Simulation summary

PBE0-D3(BJ) predicts that the gas-phase reaction W(CO)5(PEt3) → W(CO)5 + PEt3 has a W-P bond distance to the departing ligand in the reactant complex of 2.506 Å, a cumulative Wiberg-Mayer bond order of the leaving ligand to the remaining fragment of 0.49, a relaxed force constant of the bond that breaks of 148 N/m, a Bader charge of the leaving ligand in the reactant of 0.18 e and an electronic dissociation energy with fragments kept at their geometries in the reactant of 260 kJ/mol.